Computed values

At the PBEsol on r²SCAN+rVV10 geometries level, a free-standing (001) film of 6 cation layers cut from polar orthorhombic (Pca21) Hf0.5Zr0.5O2 (polar axis c, Hf and Zr in alternate planes, with 1 × (F⁻ added on the positive face and H⁺ added on the negative face) per 26 Å² cell) (remark: not checked against measurements; sensitive to the arrangement of H) shows a vacuum level at the polarization's positive face minus that at its negative face of 0.02 eV. At the ωB97X-D3(BJ) level, gaseous InH3(OH2)⁺ (doublet, in loosely held pieces, cation of: aquatrihydridoindium) shows a Hirshfeld charge on the In atom of 0.71 e and a Hirshfeld spin population on the In atom of 0.16. According to DFT-LDA, a (001) superlattice of rutile TiO2 and SiO2 (1 and 1 cation planes in turn, stress-free, space group Cmmm, the ideal rutile cell's axes a ≤ b) (remark: not checked against measurements) has a lattice constant a of 4.396 Å, a lattice constant b of 4.396 Å, a lattice constant c of 2.767 Å, a volume per formula unit of 26.73 Å³ and a largest deviation of a cell angle from 90° of 0.5 degrees. At the PBE0-D3(BJ)//ωB97X-D3(BJ) level, the gas-phase dissociative electron attachment e⁻ + Ru(acac)2(CO) → Ru(acac)(CO)⁻ + acac (acac: acetylacetonato) (remark: not checked against measurements; a ground state's spin is unsure) shows a thermochemical threshold energy at 0 K of 2.55 eV. According to HSE06 hybrid DFT, F at an interstitial site in InGaZnO₄ (indium gallium zinc oxide) (No. 10) (Ga and Zn ordered in rows, charge 0, spin 1/2, about Cs symmetry, nucleus: Ga with 5 O at 1.90 to 2.00 Å, 2.0 Å from the atom with the most spin) has a quadrupole coupling eQVzz/h of ⁶⁹Ga of 10.5 MHz, a field-gradient asymmetry η of 0.55, a net spin on the atom (in its Voronoi cell) of -0.012 electrons, a net s spin on the atom (in its PAW sphere) of -0.007 electrons, a net p spin on the atom (in its PAW sphere) of -0.009 electrons and a net d spin on the atom (in its PAW sphere) of 0.001 electrons. At the ωB97M-V//ωB97X-D3(BJ) level, the gas-phase ion-pair formation e⁻ + NClBr → NCl⁺ + Br⁻ + e⁻ (remark: not checked against measurements) shows a thermochemical threshold energy at 0 K of 8.94 eV. According to RPBE//rev-vdW-DF2, the reaction Al(CH3CH(CH2)CH3)2(CH2CHCH2)* → Al(CH3CH(CH2)CH3)2* + CH2CHCH2* on Al/Ni-terminated NiAl(110) (remark: the reactant is unbound in this method, so this means little) has an activation barrier from the adsorbed reactant of 0.14 eV. At the RPBE//r²SCAN+rVV10 level, the etch step ClF3(g) → ClF2 (near the surface, with no covalent bond to it) + F (on 1 B), where the ClF2 is held as an anion (ClF3 breaking its Cl-F bond) on monolayer h-BN (1.35 nm² cell) (remark: not checked against measurements) shows an adsorption energy before reaction (negative if bound) of 0.08 eV and a reaction energy (from the separated reactants to the product) of 0.37 eV. According to RPBE on r²SCAN geometries, vacancy-mediated migration of Ru in Ta₄N₃ (No. 139) (alloy with ordered site occupancy, diffusing atom at a Ta lattice site, forming a pair with a missing Ta atom) (remark: not checked against measurements; activation energies built on it missed their lab check) has a migration barrier (within the (001) plane) of 3.70 eV, a upper bound on the migration barrier (in all three dimensions) of 3.95 eV and a top of the highest hop in which the guest moves (above the lowest guest-vacancy pair) of 1.58 eV. At the rev-vdW-DF2 level, an ordered monolayer of the carboxylic acid C3H6O2 (R-COOH → RCOO* + ½ H2, R = ethyl) on bare W(110) (4.04 molecules per nm², 2 per cell) shows a mean number of bonds to the surface of 2 per molecule and a mean bond length from the molecule's O to the surface's W of 2.10 Å. According to transition-state theory on ωB97M-V//PBE0-D3(BJ), the gas-phase reaction Zn(NEtMe)2 → ZnH(NEtMe) + MeN=CHMe (remark: not checked against measurements) has a log10 of the high-pressure rate constant in s⁻¹ (200 °C) of -5.9, a log10 of the high-pressure rate constant in s⁻¹ (300 °C) of -2.5 and a log10 of the high-pressure rate constant in s⁻¹ (400 °C) of -0.1. According to ωB97X-D3(BJ), gaseous SnMe3Ph (name: trimethyl(phenyl)tin) has a Sn-C distance (center to ligand) of 2.133 Å, a smallest C-Sn-C angle of 108 degrees and a largest C-Sn-C angle of 111 degrees.